Relaxed structures from a DFT study of Ga at the coincidence interface of Cu(111) with Ta-terminated WC-type TaN(0001)

They can include metastable forms and reference structures, such as a clean host or a free molecule. Learned potentials proposed many of the starting structures, and made any amorphous part.

A periodic cell (Cu83GaN27Ta36), relaxed in r2SCAN with the first 30 atoms held:
147
Lattice="7.5849 4.3791 0 -7.5849 4.3791 0 0 0 25.7241" pbc="T T T"
N 2.486 1.462 21.23
N -0.05 2.927 21.23
N 5.007 2.927 21.23
N -2.579 4.377 21.23
N 2.478 4.377 21.23
N 7.535 4.377 21.23
N -0.042 5.841 21.23
N 5.015 5.841 21.23
N 2.478 7.306 21.23
Ta -0.865 1.463 22.699
Ta -3.431 2.9 22.699
Ta 1.626 2.899 22.699
Ta -5.96 4.403 22.699
Ta -0.904 4.404 22.699
Ta 4.153 4.404 22.699
Ta -3.393 5.842 22.699
Ta 1.664 5.842 22.699
Ta -0.902 7.279 22.699
Cu -1.906 1.466 25.014
Cu 0.795 1.462 24.975
Cu -5.442 3.501 25.014
Cu -0.385 3.5 25.014
Cu 4.672 3.501 25.014
Cu -2.908 3.8 25.014
Cu 2.149 3.8 25.014
Cu -4.434 5.844 25.014
Cu -1.733 5.841 24.975
Cu 0.622 5.845 25.014
Cu 3.324 5.841 24.975
Cu -0.38 8.179 25.014
Cu -0.483 0.768 1.363
Cu -4.221 2.914 1.365
Cu -1.733 2.92 1.357
Cu 0.836 2.914 1.363
Cu 3.325 2.921 1.356
Cu -5.549 5.078 1.364
Cu -3.011 5.148 1.364
Cu -0.494 5.078 1.365
Cu 2.045 5.147 1.365
Cu 4.564 5.078 1.365
Cu -1.692 7.293 1.364
Cu 0.797 7.299 1.357
Cu -2.992 2.182 3.429
Cu -0.464 2.196 3.425
Cu 2.066 2.183 3.425
Cu -6.797 4.376 3.425
Cu -4.261 4.38 3.424
Cu -1.741 4.376 3.428
Cu 0.796 4.379 3.424
Cu 3.317 4.377 3.43
Cu 5.853 4.379 3.424
Cu -2.992 6.577 3.427
Cu -0.461 6.561 3.428
Cu 2.065 6.574 3.429
Cu -1.726 1.46 5.487
Cu 0.799 1.457 5.481
Cu -5.525 3.65 5.487
Cu -2.998 3.646 5.491
Cu -0.468 3.649 5.488
Cu 2.061 3.644 5.488
Cu 4.591 3.651 5.491
Cu -4.255 5.839 5.487
Cu -1.729 5.836 5.486
Cu 0.802 5.836 5.49
Cu 3.328 5.836 5.493
Cu -0.467 8.024 5.489
Cu -0.458 0.721 7.547
Cu 0.792 2.916 7.547
Cu -5.515 5.115 7.547
Cu -2.988 5.102 7.55
Cu -0.46 5.113 7.55
Cu -4.268 2.918 7.554
Cu -1.732 2.919 7.555
Cu 3.332 2.921 7.555
Cu 2.07 5.096 7.554
Cu 4.602 5.117 7.553
Cu -1.734 7.295 7.55
Cu 0.802 7.293 7.555
Cu -3.022 2.221 9.62
Cu -0.49 2.152 9.603
Cu 2.05 2.228 9.602
Cu -6.739 4.37 9.603
Cu -4.248 4.374 9.618
Cu -1.686 4.384 9.616
Cu 0.801 4.382 9.617
Cu 3.377 4.385 9.62
Cu 5.854 4.371 9.618
Cu -3.004 6.528 9.618
Cu 2.051 6.522 9.622
Cu -0.489 6.596 9.617
Cu -1.913 1.446 11.698
Ga 0.8 1.458 11.723
Cu -5.417 3.488 11.705
Cu -0.388 3.509 11.697
Cu 4.689 3.495 11.701
Cu -2.903 3.798 11.695
Cu 2.156 3.807 11.7
Cu -4.412 5.837 11.693
Cu -1.726 5.835 11.741
Cu 0.626 5.827 11.694
Cu 3.33 5.835 11.735
Cu -0.375 8.156 11.694
Ta -0.871 1.462 14.023
Ta -3.432 2.901 14.013
Ta 1.628 2.905 14.024
Ta -5.958 4.397 14.025
Ta -0.906 4.409 14.023
Ta 4.153 4.403 14.014
Ta -3.387 5.839 14.022
Ta 1.662 5.841 14.013
Ta -0.908 7.274 14.022
N 2.487 1.462 15.487
N -0.052 2.929 15.487
N 5.005 2.927 15.488
N -2.579 4.377 15.488
N 2.478 4.378 15.484
N 7.533 4.375 15.487
N -0.043 5.841 15.488
N 5.013 5.841 15.484
N 2.477 7.305 15.484
Ta -0.891 1.462 16.912
Ta -3.419 2.922 16.911
Ta 1.638 2.922 16.912
Ta -5.947 4.381 16.912
Ta -0.89 4.381 16.913
Ta 4.166 4.381 16.911
Ta -3.42 5.841 16.913
Ta 1.637 5.841 16.91
Ta -0.89 7.301 16.913
N 2.481 1.462 18.359
N -0.048 2.922 18.359
N 5.008 2.922 18.359
N -2.577 4.381 18.359
N 2.48 4.381 18.358
N 7.537 4.381 18.359
N -0.047 5.841 18.359
N 5.009 5.841 18.358
N 2.48 7.301 18.358
Ta -0.891 1.462 19.806
Ta -3.418 2.922 19.806
Ta 1.638 2.922 19.806
Ta -5.947 4.381 19.806
Ta -0.89 4.381 19.806
Ta 4.167 4.381 19.806
Ta -3.419 5.841 19.806
Ta 1.638 5.841 19.806
Ta -0.89 7.301 19.806

A periodic cell (Cu83GaN27Ta36), relaxed in r2SCAN with the first 30 atoms held:
147
Lattice="7.5849 4.3791 0 -7.5849 4.3791 0 0 0 25.7241" pbc="T T T"
N 2.486 1.462 21.23
N -0.05 2.927 21.23
N 5.007 2.927 21.23
N -2.579 4.377 21.23
N 2.478 4.377 21.23
N 7.535 4.377 21.23
N -0.042 5.841 21.23
N 5.015 5.841 21.23
N 2.478 7.306 21.23
Ta -0.865 1.463 22.699
Ta -3.431 2.9 22.699
Ta 1.626 2.899 22.699
Ta -5.96 4.403 22.699
Ta -0.904 4.404 22.699
Ta 4.153 4.404 22.699
Ta -3.393 5.842 22.699
Ta 1.664 5.842 22.699
Ta -0.902 7.279 22.699
Cu -1.906 1.466 25.014
Cu 0.795 1.462 24.975
Cu -5.442 3.501 25.014
Cu -0.385 3.5 25.014
Cu 4.672 3.501 25.014
Cu -2.908 3.8 25.014
Cu 2.149 3.8 25.014
Cu -4.434 5.844 25.014
Cu -1.733 5.841 24.975
Cu 0.622 5.845 25.014
Cu 3.324 5.841 24.975
Cu -0.38 8.179 25.014
Cu -0.473 0.789 1.363
Cu -4.211 2.936 1.363
Cu -1.723 2.941 1.356
Cu 0.845 2.935 1.362
Cu 3.334 2.941 1.355
Cu -5.542 5.099 1.366
Cu -0.485 5.099 1.366
Cu 4.573 5.099 1.366
Cu -3.002 5.168 1.363
Cu 2.055 5.169 1.361
Cu -1.683 7.315 1.363
Cu 0.805 7.32 1.357
Cu -2.972 2.221 3.425
Cu -0.446 2.234 3.425
Cu 2.083 2.221 3.424
Cu -6.78 4.413 3.429
Cu -4.244 4.417 3.424
Cu -1.724 4.415 3.429
Cu 0.814 4.419 3.42
Cu 3.334 4.416 3.425
Cu 5.871 4.418 3.424
Cu -2.975 6.614 3.425
Cu -0.447 6.599 3.428
Cu 2.082 6.613 3.425
Cu -1.702 1.516 5.488
Cu 0.826 1.514 5.483
Cu -5.5 3.704 5.489
Cu -2.973 3.701 5.488
Cu -0.44 3.708 5.484
Cu 2.086 3.702 5.481
Cu 4.613 3.707 5.485
Cu -4.231 5.894 5.488
Cu -1.707 5.893 5.489
Cu 0.827 5.894 5.487
Cu 3.354 5.893 5.484
Cu -0.444 8.08 5.491
Cu -0.422 0.794 7.545
Cu -4.232 2.989 7.549
Cu -1.693 2.995 7.547
Cu 0.827 2.993 7.542
Cu -0.43 5.189 7.548
Cu 2.106 5.173 7.543
Cu -1.708 7.373 7.55
Cu 3.361 2.992 7.55
Cu -5.484 5.181 7.551
Cu -2.956 5.171 7.553
Cu 4.633 5.188 7.552
Cu 0.83 7.368 7.559
Cu -0.437 2.237 9.602
Cu -2.973 2.316 9.603
Cu 2.077 2.297 9.592
Cu -6.705 4.465 9.629
Cu -4.209 4.464 9.624
Cu -1.646 4.465 9.624
Cu 0.84 4.48 9.6
Cu 3.423 4.467 9.615
Cu 5.915 4.471 9.615
Cu -2.961 6.611 9.614
Cu 2.092 6.624 9.609
Cu -0.462 6.693 9.614
Cu -1.833 1.58 11.67
Cu 0.845 1.554 11.742
Cu -5.361 3.61 11.683
Cu -0.319 3.612 11.679
Cu 4.796 3.605 11.682
Cu -2.868 3.874 11.725
Ga 2.207 3.895 11.694
Cu -4.374 5.94 11.681
Cu -1.69 5.906 11.741
Cu 3.393 5.941 11.727
Cu 0.663 5.987 11.679
Cu -0.323 8.281 11.733
Ta -0.869 1.449 14.013
Ta -3.433 2.898 14.02
Ta 1.617 2.883 14.046
Ta -5.966 4.393 14.016
Ta -0.914 4.395 14.021
Ta 4.143 4.395 14.012
Ta -3.392 5.825 14.02
Ta 1.663 5.829 14.013
Ta -0.904 7.278 14.015
N 2.485 1.449 15.491
N -0.06 2.918 15.491
N 5.003 2.919 15.484
N -2.582 4.37 15.488
N 2.474 4.368 15.489
N 7.53 4.369 15.484
N -0.046 5.834 15.483
N 5.009 5.833 15.483
N 2.473 7.298 15.484
Ta -0.895 1.455 16.911
Ta -3.422 2.914 16.911
Ta 1.635 2.915 16.916
Ta -5.95 4.374 16.911
Ta -0.893 4.375 16.912
Ta 4.163 4.374 16.91
Ta -3.422 5.835 16.912
Ta 1.634 5.834 16.91
Ta -0.894 7.295 16.91
N 2.479 1.457 18.36
N -0.051 2.917 18.36
N 5.007 2.918 18.358
N -2.578 4.376 18.359
N 2.478 4.377 18.36
N 7.535 4.377 18.358
N -0.049 5.837 18.358
N 5.007 5.836 18.358
N 2.478 7.296 18.358
Ta -0.892 1.459 19.806
Ta -3.419 2.919 19.806
Ta 1.637 2.92 19.807
Ta -5.948 4.378 19.806
Ta -0.891 4.379 19.806
Ta 4.166 4.378 19.806
Ta -3.42 5.839 19.806
Ta 1.636 5.839 19.806
Ta -0.891 7.299 19.806

A periodic cell (Cu83GaN27Ta36), relaxed in r2SCAN with the first 30 atoms held:
147
Lattice="7.5849 4.3791 0 -7.5849 4.3791 0 0 0 25.7241" pbc="T T T"
N 2.486 1.462 21.23
N -0.05 2.927 21.23
N 5.007 2.927 21.23
N -2.579 4.377 21.23
N 2.478 4.377 21.23
N 7.535 4.377 21.23
N -0.042 5.841 21.23
N 5.015 5.841 21.23
N 2.478 7.306 21.23
Ta -0.865 1.463 22.699
Ta -3.431 2.9 22.699
Ta 1.626 2.899 22.699
Ta -5.96 4.403 22.699
Ta -0.904 4.404 22.699
Ta 4.153 4.404 22.699
Ta -3.393 5.842 22.699
Ta 1.664 5.842 22.699
Ta -0.902 7.279 22.699
Cu -1.906 1.466 25.014
Cu 0.795 1.462 24.975
Cu -5.442 3.501 25.014
Cu -0.385 3.5 25.014
Cu 4.672 3.501 25.014
Cu -2.908 3.8 25.014
Cu 2.149 3.8 25.014
Cu -4.434 5.844 25.014
Cu -1.733 5.841 24.975
Cu 0.622 5.845 25.014
Cu 3.324 5.841 24.975
Cu -0.38 8.179 25.014
Cu -0.487 0.772 1.363
Cu -4.225 2.917 1.365
Cu -1.737 2.924 1.357
Cu 0.832 2.918 1.362
Cu 3.321 2.924 1.355
Cu -5.555 5.081 1.363
Cu -0.498 5.082 1.365
Cu 4.56 5.082 1.365
Cu -3.016 5.151 1.363
Cu 2.041 5.151 1.363
Cu -1.696 7.297 1.365
Cu 0.792 7.302 1.357
Cu -2.998 2.189 3.428
Cu -0.471 2.204 3.423
Cu 2.058 2.189 3.421
Cu -6.804 4.382 3.425
Cu -4.269 4.386 3.421
Cu -1.749 4.384 3.428
Cu 0.788 4.386 3.421
Cu 3.309 4.383 3.426
Cu 5.847 4.387 3.424
Cu -2.999 6.582 3.425
Cu -0.47 6.568 3.427
Cu 2.058 6.58 3.428
Cu -1.737 1.469 5.487
Cu 0.788 1.466 5.481
Cu -5.536 3.655 5.487
Cu -3.012 3.654 5.488
Cu -0.481 3.659 5.486
Cu 2.048 3.653 5.484
Cu 4.581 3.66 5.487
Cu -4.268 5.848 5.483
Cu -1.742 5.846 5.488
Cu 0.789 5.845 5.489
Cu 3.317 5.843 5.489
Cu -0.478 8.032 5.489
Cu -0.479 0.727 7.545
Cu 0.768 2.933 7.542
Cu 3.322 2.934 7.544
Cu -5.533 5.116 7.538
Cu -3.002 5.107 7.546
Cu 2.054 5.113 7.547
Cu -4.282 2.928 7.555
Cu -1.748 2.93 7.552
Cu -0.477 5.126 7.55
Cu 4.586 5.128 7.552
Cu -1.751 7.307 7.554
Cu 0.784 7.303 7.558
Cu -3.036 2.232 9.62
Cu -0.518 2.158 9.616
Ga 2.017 2.24 9.636
Cu -6.769 4.379 9.62
Cu -4.269 4.377 9.632
Cu -1.706 4.393 9.617
Cu 0.774 4.407 9.629
Cu 3.36 4.41 9.623
Cu 5.836 4.386 9.627
Cu -3.013 6.535 9.624
Cu 2.031 6.54 9.622
Cu -0.509 6.609 9.623
Cu -1.91 1.457 11.699
Cu -5.457 3.495 11.707
Cu -0.401 3.507 11.701
Cu 4.667 3.499 11.708
Cu -2.927 3.799 11.697
Cu 2.136 3.826 11.725
Cu -4.454 5.825 11.727
Cu -1.75 5.836 11.741
Cu 0.605 5.843 11.708
Cu 3.324 5.851 11.739
Cu -0.407 8.178 11.696
Cu 0.767 1.458 11.757
Ta -0.865 1.46 14.017
Ta -3.43 2.9 14.016
Ta 1.626 2.895 14.024
Ta -5.957 4.403 14.02
Ta -0.899 4.403 14.019
Ta 4.154 4.404 14.017
Ta -3.387 5.84 14.022
Ta 1.666 5.84 14.017
Ta -0.902 7.278 14.017
N 2.489 1.461 15.488
N -0.05 2.926 15.488
N 5.008 2.927 15.488
N -2.576 4.376 15.488
N 2.479 4.376 15.487
N 7.535 4.377 15.486
N -0.04 5.841 15.486
N 5.015 5.841 15.486
N 2.479 7.305 15.487
Ta -0.89 1.461 16.911
Ta -3.417 2.922 16.911
Ta 1.64 2.921 16.912
Ta -5.945 4.38 16.911
Ta -0.888 4.38 16.911
Ta 4.168 4.381 16.911
Ta -3.417 5.841 16.912
Ta 1.639 5.84 16.911
Ta -0.888 7.301 16.911
N 2.482 1.462 18.359
N -0.047 2.922 18.359
N 5.01 2.922 18.359
N -2.575 4.381 18.359
N 2.482 4.381 18.359
N 7.538 4.381 18.358
N -0.046 5.841 18.358
N 5.011 5.841 18.359
N 2.481 7.301 18.359
Ta -0.89 1.462 19.806
Ta -3.418 2.922 19.806
Ta 1.639 2.922 19.806
Ta -5.946 4.381 19.806
Ta -0.889 4.381 19.806
Ta 4.167 4.381 19.806
Ta -3.418 5.841 19.806
Ta 1.638 5.841 19.806
Ta -0.889 7.301 19.806

A periodic cell (Cu83GaN27Ta36), relaxed in r2SCAN with the first 30 atoms held:
147
Lattice="7.5849 4.3791 0 -7.5849 4.3791 0 0 0 25.7241" pbc="T T T"
N 2.486 1.462 21.23
N -0.05 2.927 21.23
N 5.007 2.927 21.23
N -2.579 4.377 21.23
N 2.478 4.377 21.23
N 7.535 4.377 21.23
N -0.042 5.841 21.23
N 5.015 5.841 21.23
N 2.478 7.306 21.23
Ta -0.865 1.463 22.699
Ta -3.431 2.9 22.699
Ta 1.626 2.899 22.699
Ta -5.96 4.403 22.699
Ta -0.904 4.404 22.699
Ta 4.153 4.404 22.699
Ta -3.393 5.842 22.699
Ta 1.664 5.842 22.699
Ta -0.902 7.279 22.699
Cu -1.906 1.466 25.014
Cu 0.795 1.462 24.975
Cu -5.442 3.501 25.014
Cu -0.385 3.5 25.014
Cu 4.672 3.501 25.014
Cu -2.908 3.8 25.014
Cu 2.149 3.8 25.014
Cu -4.434 5.844 25.014
Cu -1.733 5.841 24.975
Cu 0.622 5.845 25.014
Cu 3.324 5.841 24.975
Cu -0.38 8.179 25.014
Cu -0.483 0.77 1.364
Cu -4.22 2.915 1.362
Cu -1.732 2.922 1.356
Cu 0.835 2.915 1.364
Cu 3.324 2.921 1.356
Cu -5.55 5.08 1.363
Cu -3.01 5.149 1.362
Cu -0.492 5.08 1.365
Cu 2.046 5.148 1.364
Cu 4.563 5.079 1.365
Cu -1.691 7.294 1.364
Cu 0.797 7.301 1.356
Cu -2.99 2.184 3.426
Cu -0.464 2.199 3.427
Cu 2.066 2.184 3.425
Cu -6.796 4.379 3.426
Cu -4.259 4.382 3.417
Cu -1.739 4.38 3.426
Cu 0.797 4.382 3.424
Cu 3.317 4.377 3.427
Cu 5.854 4.382 3.422
Cu -2.99 6.578 3.425
Cu -0.46 6.565 3.427
Cu 2.067 6.577 3.425
Cu -1.728 1.461 5.489
Cu 0.796 1.461 5.486
Cu -2.997 3.649 5.483
Cu 2.059 3.647 5.489
Cu -5.523 3.652 5.482
Cu -0.468 3.654 5.489
Cu 4.591 3.652 5.489
Cu -4.255 5.84 5.482
Cu -1.726 5.841 5.486
Cu 0.804 5.841 5.487
Cu 3.328 5.835 5.485
Cu -0.468 8.029 5.49
Cu -4.265 2.912 7.539
Cu -5.523 5.121 7.538
Cu -2.98 5.107 7.538
Cu -0.461 0.722 7.555
Cu -1.724 2.919 7.55
Cu 0.789 2.921 7.552
Cu 3.327 2.924 7.55
Cu -0.457 5.119 7.551
Cu 2.069 5.1 7.551
Cu 4.598 5.116 7.554
Cu -1.737 7.301 7.556
Cu 0.797 7.297 7.55
Cu -3.011 2.212 9.624
Cu -0.48 2.151 9.619
Cu 2.029 2.236 9.624
Cu -6.755 4.384 9.623
Ga -4.256 4.38 9.64
Cu -1.669 4.386 9.622
Cu 0.801 4.38 9.621
Cu 3.372 4.383 9.617
Cu 5.857 4.38 9.631
Cu -3 6.541 9.626
Cu 2.043 6.515 9.624
Cu -0.488 6.604 9.618
Cu -1.892 1.456 11.7
Cu 0.78 1.456 11.749
Cu -5.434 3.477 11.727
Cu -0.37 3.506 11.697
Cu 4.676 3.509 11.703
Cu -2.886 3.809 11.725
Cu 2.143 3.8 11.695
Cu -4.451 5.847 11.725
Cu 0.629 5.829 11.694
Cu 3.339 5.825 11.749
Cu -1.723 5.856 11.748
Cu -0.383 8.168 11.7
Ta -0.866 1.462 14.02
Ta -3.433 2.896 14.023
Ta 1.627 2.9 14.014
Ta -5.962 4.406 14.023
Ta -0.904 4.402 14.015
Ta 4.154 4.403 14.021
Ta -3.389 5.842 14.023
Ta 1.663 5.842 14.014
Ta -0.903 7.28 14.02
N 2.487 1.463 15.487
N -0.05 2.927 15.486
N 5.007 2.927 15.489
N -2.579 4.376 15.488
N 2.478 4.377 15.486
N 7.534 4.378 15.489
N -0.042 5.841 15.486
N 5.014 5.84 15.489
N 2.477 7.307 15.487
Ta -0.891 1.462 16.912
Ta -3.419 2.922 16.913
Ta 1.638 2.922 16.91
Ta -5.946 4.381 16.912
Ta -0.89 4.381 16.91
Ta 4.166 4.381 16.912
Ta -3.419 5.841 16.913
Ta 1.637 5.841 16.91
Ta -0.89 7.301 16.912
N 2.481 1.462 18.359
N -0.048 2.922 18.359
N 5.009 2.922 18.36
N -2.576 4.381 18.359
N 2.48 4.381 18.358
N 7.537 4.381 18.359
N -0.047 5.841 18.359
N 5.01 5.841 18.359
N 2.48 7.301 18.359
Ta -0.891 1.462 19.806
Ta -3.418 2.922 19.806
Ta 1.638 2.922 19.806
Ta -5.946 4.381 19.806
Ta -0.89 4.381 19.806
Ta 4.167 4.381 19.806
Ta -3.419 5.841 19.806
Ta 1.638 5.841 19.806
Ta -0.89 7.301 19.806

A periodic cell (Cu84GaN27Ta36), relaxed in r2SCAN with the first 30 atoms held:
148
Lattice="7.5849 4.3791 0 -7.5849 4.3791 0 0 0 25.7241" pbc="T T T"
N 2.486 1.462 21.23
N -0.05 2.927 21.23
N 5.007 2.927 21.23
N -2.579 4.377 21.23
N 2.478 4.377 21.23
N 7.535 4.377 21.23
N -0.042 5.841 21.23
N 5.015 5.841 21.23
N 2.478 7.306 21.23
Ta -0.865 1.463 22.699
Ta -3.431 2.9 22.699
Ta 1.626 2.899 22.699
Ta -5.96 4.403 22.699
Ta -0.904 4.404 22.699
Ta 4.153 4.404 22.699
Ta -3.393 5.842 22.699
Ta 1.664 5.842 22.699
Ta -0.902 7.279 22.699
Cu -1.906 1.466 25.014
Cu 0.795 1.462 24.975
Cu -5.442 3.501 25.014
Cu -0.385 3.5 25.014
Cu 4.672 3.501 25.014
Cu -2.908 3.8 25.014
Cu 2.149 3.8 25.014
Cu -4.434 5.844 25.014
Cu -1.733 5.841 24.975
Cu 0.622 5.845 25.014
Cu 3.324 5.841 24.975
Cu -0.38 8.179 25.014
Cu -1.73 2.922 1.347
Cu 0.839 2.914 1.35
Cu 3.327 2.922 1.342
Cu 2.045 5.15 1.349
Cu -3.008 5.151 1.349
Cu -1.688 7.298 1.349
Cu 0.798 7.302 1.341
Cu -0.481 0.773 1.351
Cu -4.216 2.914 1.35
Cu -5.546 5.077 1.35
Cu -0.493 5.079 1.352
Cu 4.564 5.079 1.351
Cu -2.986 2.183 3.408
Cu -0.459 2.201 3.407
Cu 2.071 2.183 3.397
Cu -6.789 4.379 3.398
Cu -4.251 4.377 3.396
Cu -1.739 4.379 3.408
Cu 0.794 4.38 3.397
Cu 3.317 4.379 3.398
Cu 5.858 4.388 3.397
Cu -2.986 6.58 3.397
Cu -0.46 6.567 3.398
Cu 2.067 6.575 3.397
Cu 0.809 1.46 5.447
Cu -5.512 3.644 5.445
Cu 2.058 3.65 5.44
Cu 4.599 3.661 5.439
Cu -4.246 5.835 5.438
Cu -1.725 5.846 5.447
Cu 0.795 5.842 5.445
Cu 3.328 5.838 5.448
Cu -0.457 8.04 5.444
Cu -1.716 1.47 5.466
Cu -2.988 3.641 5.468
Cu -0.471 3.655 5.468
Cu -0.446 0.741 7.518
Cu -4.25 2.909 7.518
Cu 0.79 2.914 7.495
Cu 3.335 2.924 7.456
Cu -5.506 5.093 7.481
Cu -2.969 5.104 7.493
Cu -0.469 5.12 7.519
Cu 2.05 5.116 7.483
Cu 4.599 5.132 7.496
Cu -1.707 7.32 7.482
Cu 0.807 7.302 7.499
Cu -1.722 2.924 7.57
Cu 2.073 2.157 9.47
Cu 0.804 4.34 9.533
Cu -4.208 4.398 9.529
Cu 3.307 4.399 9.475
Cu 5.831 4.411 9.532
Cu -2.953 6.591 9.47
Cu -0.465 2.131 9.635
Cu -3.031 2.235 9.639
Cu -6.769 4.364 9.571
Cu -1.66 4.404 9.637
Cu -0.445 6.587 9.569
Cu 2.055 6.574 9.572
Cu 2.053 3.441 11.512
Cu 4.438 3.769 11.515
Cu -4.058 5.921 11.505
Cu 1.276 1.12 11.704
Cu 2.801 5.606 11.707
Cu -1.656 6.405 11.7
Ga 0.8 7.294 11.722
Cu -4.578 3.582 11.794
Cu 6.718 4.505 11.797
Cu 0.277 5.049 11.8
Cu -2.519 1.762 11.921
Cu -0.331 2.806 11.919
Cu -2.331 4.176 11.916
Ta 1.618 2.916 13.995
Ta -5.958 4.386 14.038
Ta 4.17 4.4 13.996
Ta -3.404 5.828 13.993
Ta 1.648 5.846 14.04
Ta -0.891 7.289 14.037
Ta -0.897 1.467 14.074
Ta -3.412 2.924 14.073
Ta -0.892 4.373 14.073
N 2.48 1.462 15.48
N -0.046 2.923 15.509
N 5.009 2.921 15.48
N -2.578 4.384 15.508
N 2.48 4.382 15.481
N 7.535 4.377 15.505
N -0.044 5.842 15.505
N 5.008 5.838 15.509
N 2.477 7.304 15.505
Ta -0.89 1.461 16.933
Ta -3.42 2.921 16.932
Ta 1.641 2.922 16.912
Ta -5.946 4.382 16.922
Ta -0.89 4.383 16.933
Ta 4.164 4.378 16.912
Ta -3.421 5.844 16.911
Ta 1.638 5.84 16.922
Ta -0.892 7.301 16.922
N 2.482 1.464 18.361
N -0.045 2.922 18.368
N 5.007 2.922 18.361
N -2.578 4.384 18.368
N 2.481 4.379 18.361
N 7.538 4.38 18.368
N -0.047 5.842 18.368
N 5.008 5.838 18.368
N 2.479 7.301 18.368
Ta -0.89 1.462 19.813
Ta -3.418 2.922 19.813
Ta 1.639 2.922 19.808
Ta -5.946 4.381 19.81
Ta -0.89 4.381 19.813
Ta 4.166 4.38 19.808
Ta -3.419 5.842 19.808
Ta 1.638 5.84 19.811
Ta -0.89 7.301 19.81

A periodic cell (Cu84GaN27Ta36), relaxed in r2SCAN with the first 30 atoms held:
148
Lattice="7.5849 4.3791 0 -7.5849 4.3791 0 0 0 25.7241" pbc="T T T"
N 2.486 1.462 21.23
N -0.05 2.927 21.23
N 5.007 2.927 21.23
N -2.579 4.377 21.23
N 2.478 4.377 21.23
N 7.535 4.377 21.23
N -0.042 5.841 21.23
N 5.015 5.841 21.23
N 2.478 7.306 21.23
Ta -0.865 1.463 22.699
Ta -3.431 2.9 22.699
Ta 1.626 2.899 22.699
Ta -5.96 4.403 22.699
Ta -0.904 4.404 22.699
Ta 4.153 4.404 22.699
Ta -3.393 5.842 22.699
Ta 1.664 5.842 22.699
Ta -0.902 7.279 22.699
Cu -1.906 1.466 25.014
Cu 0.795 1.462 24.975
Cu -5.442 3.501 25.014
Cu -0.385 3.5 25.014
Cu 4.672 3.501 25.014
Cu -2.908 3.8 25.014
Cu 2.149 3.8 25.014
Cu -4.434 5.844 25.014
Cu -1.733 5.841 24.975
Cu 0.622 5.845 25.014
Cu 3.324 5.841 24.975
Cu -0.38 8.179 25.014
Cu -0.488 0.772 1.348
Cu -4.225 2.914 1.35
Cu -1.738 2.921 1.343
Cu 0.832 2.917 1.349
Cu 3.319 2.922 1.342
Cu -0.501 5.078 1.35
Cu -3.019 5.15 1.349
Cu 0.791 7.301 1.345
Cu -5.556 5.079 1.351
Cu 2.04 5.15 1.353
Cu 4.558 5.077 1.35
Cu -1.695 7.294 1.351
Cu -3.002 2.182 3.399
Cu -0.474 2.201 3.396
Cu 2.055 2.188 3.397
Cu -6.809 4.379 3.403
Cu -4.274 4.38 3.396
Cu -1.753 4.379 3.399
Cu 0.787 4.385 3.399
Cu 3.31 4.378 3.403
Cu 5.846 4.379 3.396
Cu -3.002 6.576 3.399
Cu -0.47 6.561 3.404
Cu 2.056 6.579 3.404
Cu -1.741 1.458 5.44
Cu 0.782 1.466 5.443
Cu -3.017 3.65 5.443
Cu -0.479 3.656 5.444
Cu -4.278 5.844 5.443
Cu -1.742 5.838 5.447
Cu 4.583 3.645 5.451
Cu -5.546 3.655 5.456
Cu 2.051 3.656 5.451
Cu 0.794 5.845 5.463
Cu 3.314 5.839 5.45
Cu -0.48 8.021 5.458
Cu -0.474 0.724 7.488
Cu -4.294 2.918 7.495
Cu -1.748 2.923 7.468
Cu 0.795 2.932 7.492
Cu 3.312 2.923 7.506
Cu -5.542 5.127 7.502
Cu -3.024 5.123 7.479
Cu -0.478 5.126 7.496
Cu 2.058 5.112 7.524
Cu 4.575 5.095 7.483
Cu -1.746 7.289 7.523
Cu 0.783 7.297 7.543
Cu -3.025 2.155 9.476
Cu -0.458 2.205 9.485
Cu -4.274 4.358 9.519
Cu -1.784 4.408 9.476
Cu 0.741 4.4 9.542
Cu 5.853 4.401 9.531
Cu 2.063 2.214 9.595
Cu -6.738 4.402 9.554
Cu 3.311 4.35 9.593
Cu 2.036 6.503 9.626
Cu -3.042 6.584 9.598
Cu -0.527 6.609 9.618
Cu -1.608 1.557 11.534
Cu -3.064 3.456 11.5
Cu -0.675 3.764 11.512
Cu 0.842 2.046 11.723
Cu 3.291 2.928 11.748
Cu 3.733 5.481 11.705
Cu -2.295 5.612 11.708
Cu 5.481 3.575 11.808
Cu 1.612 4.478 11.798
Cu -4.803 5.081 11.792
Ga 0.158 8.551 11.823
Cu -0.021 6.123 11.915
Cu 2.17 7.202 11.914
Ta -0.871 1.448 14.002
Ta -3.437 2.912 13.988
Ta 1.648 2.918 14.041
Ta -0.887 4.401 13.995
Ta 4.158 4.382 14.034
Ta -3.418 5.853 14.031
Ta -5.942 4.385 14.08
Ta 1.639 5.837 14.069
Ta -0.889 7.3 14.079
N 2.487 1.467 15.508
N -0.046 2.922 15.482
N 5.005 2.923 15.505
N -2.576 4.383 15.477
N 2.483 4.378 15.504
N 7.536 4.383 15.512
N -0.046 5.836 15.506
N 5.01 5.842 15.48
N 2.485 7.301 15.504
Ta -0.891 1.465 16.913
Ta -3.414 2.922 16.909
Ta 1.637 2.922 16.923
Ta -5.945 4.382 16.933
Ta -0.891 4.378 16.911
Ta 4.169 4.383 16.921
Ta -3.417 5.839 16.921
Ta 1.64 5.84 16.931
Ta -0.89 7.3 16.933
N 2.483 1.463 18.369
N -0.049 2.922 18.362
N 5.009 2.922 18.368
N -2.574 4.379 18.361
N 2.482 4.381 18.368
N 7.536 4.384 18.369
N -0.048 5.838 18.368
N 5.011 5.843 18.361
N 2.485 7.301 18.367
Ta -0.89 1.463 19.809
Ta -3.417 2.922 19.808
Ta 1.639 2.922 19.811
Ta -5.946 4.381 19.813
Ta -0.89 4.38 19.808
Ta 4.167 4.381 19.81
Ta -3.418 5.841 19.811
Ta 1.638 5.841 19.812
Ta -0.89 7.301 19.813
